DFT results

Crystal, System, Theory, Remark, Result
zinc-blende CdS, Zr-on-Cd substitution, DD-RSH-CAM, a further charge may be stable, upper limit of the stable charge-state range 2 e; lowest stable charge state q 0.00 e
"dried amorphous SiO2, with strained, exposed Si and 1.4 free OH per nm²", "reaction Ge2H6 → GeH2(GeH3)* + H* (opening one of the surface's Si-O bonds), 1.45 nm² cell", r2SCAN+rVV10, one patch of a glass that a learned potential made; the slab has a lower form, newly formed Ge-O bond length in the product 1.81 angstrom; newly formed H-Si bond length in the product 1.45 angstrom
Co(PF3)2(ads) on CoSi2(111) with Si termination, -, RPBE//rev-vdW-DF2, the same calculation in rev-vdW-DF2 missed its lab check, "ΔE_form (ref. Co(s), HF(g), PH3(g), H2(g)) -3.50 eV"
isolated neutral Li–Mn atom pair, "lowest electronic state found, relative to the separated-atom limit", scalar-relativistic Hartree-Fock, not checked against measurements, pair interaction energy at an interatomic distance of 0.07 Å 9435.7 eV; pair interaction energy at an interatomic distance of 0.1 Å 5569.3 eV; pair interaction energy at an interatomic distance of 0.125 Å 3919.4 eV; pair interaction energy at an interatomic distance of 0.15 Å 2898.7 eV; pair interaction energy at an interatomic distance of 0.2 Å 1720.4 eV; pair interaction energy at an interatomic distance of 0.25 Å 1081.8 eV
bare Mo(110), "reaction Mo(NtBu)2(NMe2)2 → Mo(NtBu)(NMe2)2* + NtBu* (Mo(NtBu)2(NMe2)2 = bis(tert-butylimido)bis(dimethylamido)molybdenum) at a full inhibitor layer of 3-hexyne (bound by hexyne → C6H9* + ½ H2; 3.3 per nm²), less one molecule per cell,, 1.54 nm² cell, gas at 10 Pa", transition-state theory on rev-vdW-DF2//r2SCAN+rVV10, "not checked against measurements; a higher saddle may lie on the way; from a constrained structure, not a true saddle; the inhibitors move aside, over an unknown barrier; the product can fall back, so it assumes a further step that takes 1 s; with estimated vibrations", "log10 of the net rate per site in s⁻¹ at 150 °C, for this reaction in the absence of competing ones -35.7; log10 of the net rate per site in s⁻¹ at 250 °C, for this reaction in the absence of competing ones -30.1; log10 of the net rate per site in s⁻¹ at 350 °C, for this reaction in the absence of competing ones -27.0"
amorphous gallium-zinc oxide (2:1 Ga:Zn), "Ga atom (bonded to 4 O; 3.62 Å from the defect) at an O vacancy holding two H (charge +2; as one H on metal and a hydroxyl; the missing O was bonded to 3 Ga; nearest metals Ga at 1.6 Å, Ga at 2.0 Å, Ga at 2.3 Å, Zn at 3.1 Å and Ga at 3.2 Å)", LAK on r2SCAN geometries, such values missed their lab check; a learned potential made the glass, C_Q (e²qQ/h) of ⁷¹Ga -10.2 MHz
gaseous RhCp(CNMe), name: (cyclopentadienyl)(methyl isocyanide)rhodium, B2GP-PLYP-D3(BJ)//ωB97X-D3(BJ), "the singlet is spin-contaminated, so the true gap may differ much; a ground state's spin is unsure", singlet–triplet electronic energy gap (ES − ET) 0.00 eV
"HfO2 with the monoclinic P21/c structure, Y acceptors on 6.25% of the cation sublattice, O-site vacancies (1.56%) providing charge compensation", "+2% biaxial strain relative to the polar phase's (111) plane, lowest-energy orientation for this phase, one Hf30Y2O63 SQS cell", DFT-PBEsol, not checked against measurements, "mean static dielectric constant at fixed strain 19.1; ε⊥ at constant strain (long axis ≈55°, twofold axis ≈55° to the film normal, normal within the obtuse monoclinic angle) 19.6; orientationally averaged ε∞ 5.04; smallest principal value of εr^S (static) 16.0; ε2^S (static, ε1^S ≤ ε2^S ≤ ε3^S, principal values) 20.1; maximum principal value of the clamped static dielectric tensor (constant strain) 21.2"
CH2CC_ads on nickel (111), -, rev-vdW-DF2, -, smallest bond length between C of the adsorbate and Ni of the surface 1.82 angstrom; d_max(C-C) within the adsorbate 1.41 angstrom; length of the C–H bond in the adsorbed state 1.09 angstrom
gaseous ZrMeF3, name: trifluoro(methyl)zirconium, ωB97M-V//ωB97X-D3(BJ), -, ΔE for cation relaxation from the neutral equilibrium structure -0.94 eV
gaseous Ga(AsH3), name: (arsine)gallium, ωB97M-V//ωB97X-D3(BJ), -, spin multiplicity of the ground state 2
B in place of one Si atom in the top plane of the Si/Ti-terminated C54-TiSi2(131) surface, "lattice parameters a < b < c, B moves off the lattice site on relaxation", rev-vdW-DF2, -, B z-coordinate relative to the top atoms of the clean slab (positive towards vacuum) -1.12 angstrom; off-site relaxation distance of boron 1.35 angstrom; d_min(B–Si) 2.02 angstrom; d_min(B–Ti) 2.41 angstrom; Bader charge of the boron atom -1.59 e; maximum relaxation distance of any host atom 0.25 angstrom